Calculated properties

[HSE06 ΔSCF] Si₃N₄ on polar-face Al₀.₂₅Ga₀.₇₅N, N atom (bonded to 1 Si at 1.87 Å, 1 Al at 1.90 Å and 2 Ga at 1.96 to 1.98 Å; 0.0 Å from the defect's centre; 0.7 Å into the Al0.25Ga0.75N from the interface at the N face (000-1) of Al0.25Ga0.75N) at an N dangling bond (backed by two Ga and one Al) (charge -1; 0.7 Å into the Al0.25Ga0.75N from the interface at the N face (000-1) of Al0.25Ga0.75N) in a stack (remark: atoms' shifts narrowly missed their lab check; one small model of the interface; the defect has rebonded away from its first site): core-level N 1s binding-energy shift (relative to the same atom without the defect) = -0.86 eV
[PBEsol ΔSCF on r2SCAN geometries] wurtzite GaN in P63mc, Sc on Ga's site next to a vacancy of Ga, charge -3, atom: N with 2 Ga at 1.84 Å and 1 Sc at 1.93 Å, 1.9 Å from the defect (remark: such values missed their lab check): core-level N 1s binding-energy shift (relative to the perfect crystal) = -2.82 eV
[r2SCAN ΔSCF on r2SCAN+rVV10 geometries] hydroxylated monoclinic (1̄11) HfO₂ with surface densities of 2.3 × 10¹⁴ cm⁻² terminal OH, 2.3 × 10¹⁴ cm⁻² bridging OH and 2.3 × 10¹⁴ cm⁻² H₂O, N atom (in C9H17N2Zr; bonded to 2 C and Zr; N-C 1.45 Å, N-Zr 2.10 Å) of the adsorbed product of the step O-H* + ZrCp(NMe2)3 → O-Zr(C5H5)(NMe2)2* + HNMe2, adsorption density 0.76 nm⁻² (remark: not checked against measurements; the product may have lower forms): core-level N 1s binding-energy shift (relative to N bonded to 2 C and Zr in gaseous ZrCp(NMe2)3, a mean over 3 such atoms) = -0.81 eV, initial-state part of the N 1s shift (relative to N bonded to 2 C and Zr in gaseous ZrCp(NMe2)3, a mean over 3 such atoms) = 0.01 eV, final-state (screening) part of the N 1s shift (relative to N bonded to 2 C and Zr in gaseous ZrCp(NMe2)3, a mean over 3 such atoms) = -0.82 eV
[HSE06 ΔSCF on r2SCAN+rVV10 geometries] adsorbate-free β-Ga₂O₃(010), N atom (in NH2; bonded to 2 H, and to 2 Ga of the surface) of the adsorbed product of the step NH3 → NH2* + H* (NH3 dissociates at a bond to H), adsorption density 0.73 nm⁻² (remark: not checked against measurements; the surface is metastable, as it has a lower form; the product may have lower forms): core-level N 1s binding-energy shift (relative to N bonded to 3 H in gaseous NH3) = -0.17 eV
[HSE06 ΔSCF on r2SCAN+rVV10 geometries] clean diamond(100) in the symmetric-dimer (2×1) structure, N atom (in C8H23HfN4; bonded to 2 C and Hf, and to C of the surface) of reacted Hf(NMe2)4 (split into C8H23HfN4 (on C) and H (on C)), adsorption density 0.99 nm⁻² (remark: not checked against measurements; other products may be lower): core-level N 1s binding-energy shift (relative to N bonded to 2 C and Hf in gaseous Hf(NMe2)4) = 1.89 eV
[HSE06 ΔSCF on r2SCAN geometries] gallium phosphide, nitrogen–vacancy defect pair (N_P–V_P), charge -1, atom: N with 4 Ga at 2.02 to 2.08 Å, part of the defect (remark: such values missed their lab check; one k-point can split like atoms by about 0.3 eV): core-level N 1s binding-energy shift (relative to N on P's site at charge 0) = -0.53 eV
[HSE06 ΔSCF] SiO2 on the polar faces of GaN, N atom (bonded to 1 Si at 1.77 Å and 3 Ga at 1.98 to 2.04 Å; bonded to the added Si; 1.4 Å into the GaN from the interface at the Ga face (0001) of GaN) at a Ga dangling bond (backed by three N) with Si in place of the Ga (charge +1; spin moment 1 μB; 0.8 Å into the GaN from the interface at the Ga face (0001) of GaN) in a stack (remark: atoms' shifts narrowly missed their lab check; one small model of the interface; the mean of any spin-split line): core-level N 1s binding-energy shift (relative to the same atom without the defect) = 1.04 eV
[HSE06 ΔSCF on r2SCAN+rVV10 geometries] 2×1-reconstructed Si(100) slab with both atoms of every dimer singly F-terminated, N atom (in C2H6N; bonded to 2 C, and to Si of the surface) of reacted Ta(NMe2)5 (split into C8H24FN4Ta (with F from the slab, with no bond to the surface) and C2H6N (on Si)), adsorption density 0.85 nm⁻² (remark: not checked against measurements; other products may be lower): core-level N 1s binding-energy shift (relative to N bonded to 2 C and Ta in gaseous Ta(NMe2)5, a mean over 5 such atoms) = 1.14 eV